Calculated properties

Crystal & Space group & Case & Theory & E$_g$ (DMFT, paramagnetic) [eV] & max. long-lived local moment m$_z$ (DMFT, PM phase) [μB] & Largest equal-time local moment ⟨m_z²⟩^(1/2) from dynamical mean-field theory (DMFT) [μB] \\
\hline
tetragonal Li$_2$PdF$_4$ & No. 139 & double counting: following, kelvin: 600 & PBEsol+DMFT at 600 K, paramagnetic & 3.4 & 1.8 & 1.87 \\
hexagonal TiV$_2$P$_2$S & No. 194 & double counting: fixed, kelvin: 600 & PBEsol+DMFT at 600 K with a fixed double counting, paramagnetic & 0.0 & 1.8 & 2.43 \\